Simulation summary

At the HSE06 level, Ca2Zn2GeSn (P-6m2) shows a bulk modulus of 48 GPa.
At the r2SCAN level, Ca2SnPtO6 (C2/m) shows a bulk modulus of 158 GPa.
According to PBEsol, Sc6YInO12 (R-3) has a bulk modulus of 172 GPa.
At the PET-OMAD-S (machine-learned potential) level, Pb3HgSeTe3 (Amm2) shows a bulk modulus of 26 GPa.
According to Stillinger-Weber (force field), Hg5S4Te (R3m) has a bulk modulus of 62 GPa.
At the HSE06 level, KScTeSe (P1) shows a bulk modulus of 36 GPa.
According to rVV10, ordered Ge0.5Sn0.5SSe (Cm) has a bulk modulus of 37 GPa.
At the PBEsol level, ZrIrP (P-62m) shows a bulk modulus of 233 GPa.
According to PET-MAD-S 1.6 (machine-learned potential), LiZn2InO4 (I-42m) has a bulk modulus of 106 GPa.
At the r2SCAN level, Zr2Si3C5 (Imm2) shows a bulk modulus of 147 GPa.
At the PBEsol level, Pd3PtPb4 (Pm) shows a bulk modulus of 97 GPa.
At the PBEsol level, ordered Zn2PdGa0.5Al0.5 (P-6m2) shows a bulk modulus of 121 GPa.
According to PBEsol, ordered Mg0.25Zn0.5Cd0.25S0.25Te0.75 (Pm) has a bulk modulus of 48 GPa.
At the PBEsol level, ordered ScIn0.75Ga0.25O3 (P-1) shows a bulk modulus of 165 GPa.
At the PET-OMAD-S (machine-learned potential) level, Cd2HgS2Se (Imm2) shows a bulk modulus of 56 GPa.
According to Stillinger-Weber (force field), Hg6S5Te (P3m1) has a bulk modulus of 63 GPa.
At the PET-MAD-S 1.6 (machine-learned potential) level, RhPtZnIn (Pmmm) shows a bulk modulus of 157 GPa.
According to PBEsol, AlNbO4 (Cmmm) has a bulk modulus of 220 GPa.
According to rigid-ion Morse (force field), Ba4SiGe3O12 (P1) has a bulk modulus of 35 GPa.
According to PET-OMat-S (machine-learned potential), Nb2NiAl3 (R-3m) has a bulk modulus of 151 GPa.
According to PBEsol, Mg4Mn4Sn3Ge (I4mm) has a bulk modulus of 77 GPa.
According to MACE-MPA-0 (machine-learned potential), Mg4SnGeO8 (F-43m) has a bulk modulus of 154 GPa.
According to WC, RbSrH2F (P4/mmm) has a bulk modulus of 28 GPa.
At the SevenNet-0 (machine-learned potential) level, PdCd2 (P-3m1) shows a bulk modulus of 83 GPa.